Q: What does PBEsol+DMFT give for Ba4RhO6 (space group I4/mmm)?
A: The largest local d moment surviving at long times in the paramagnet is 0.397 Bohr magnetons and the max. instantaneous d moment is 1.361 Bohr magnetons.

Q: What does rMS-RPBEl give for Na2TiTeO6 (space group R3, #146) (remark: doubtful: it includes the strain energy of another functional's geometry)?
A: The formation enthalpy is -1.84 eV atom⁻¹.

Task: estimate the r²SCAN result for a (001)-oriented W2Mo surface (space group I4/mmm, #139) (9.4 Å thin film).
Answer: mean NN distance 2.654 Å, film thickness t from the outermost nuclear positions 7.549 Å and closest atom–atom distance 2.623 Å

Task: estimate the PBEsol result for Zn6S5Se (space group R3, #146).
Answer: volume 19.7 Å^3/atom

Q: What does PBEsol give for v_{N}^0 in ordered Hf0.5Zr0.5N (space group Pmmn, #59) (32-atom supercell, referenced to the pure elements)?
A: The E_form is 3.59 eV.

Task: estimate the r²SCAN result for Ir3ZnGa2 (space group P4/mmm, #123).
Answer: volume 13.7 Å^3/atom

Q: What does r²SCAN give for a (001)-oriented Sc4AsSe4 surface (space group I4/m, #87) (10.8 Å thin film)?
A: The work function Φ is 3.80 eV.

Task: estimate the r²SCAN result for TiV2C (space group Cmcm, #63).
Answer: density of states within about 0.2 eV of the Fermi energy 0.653 states/eV per atom

Q: What does HSE06 give for K substituting for Ba in BaPtBi (space group P-6m2) (1 in 8)?
A: The energy of substitution is 2.01 eV.

Task: estimate the r2SCAN+rVV10 result for a sheet of 2H-tin disulfide (space group P-3m1, #164) (2-layer).
Answer: me* 0.39 mₑ

Q: What does HSE06 give for Ni substituting for Au (next to 10 Ag and 2 Au) in Au3Ag7 (space group P-1) (1 in 9)?
A: The density of states within about 0.4 eV of the Fermi energy is 0.224 states/eV per atom.

Q: What does r²SCAN give for a (10-10) film of Y6GaAs2 (roughly 14 angstroms thick, using the ordered phase's crystallographic axes, outermost yttrium atoms replaced by scandium)?
A: The density of states within about 0.2 eV of the Fermi energy is 1.065 states/eV per atom.

Task: estimate the r2SCAN+rVV10 result for NaMgCuF6 (space group P312, #149).
Answer: calculated largest Eg near the Fermi energy 5.200 eV and calculated HOMO-LUMO gap 2.114 eV

Q: What does HSE06 give for zinc blende ZnPo?
A: The calculated largest Eg near the Fermi energy is 0.425 eV and the calculated HOMO-LUMO gap is 0.425 eV.

Q: What does HSE06 give for Zn_{Hg}^0 (site 2 of 3) in Hg3Zn3Se2Te4 (space group Pmm2, #25) (24-atom supercell, referenced to the pure elements)?
A: The E_form is -0.85 eV.

Task: estimate the r²SCAN result for a (0001)-oriented CrCo3 surface (space group P63/mmc, #194) (7.8 Å thin film) (remark: doubtful).
Answer: total magnetic moment per atom 0.90 μB/atom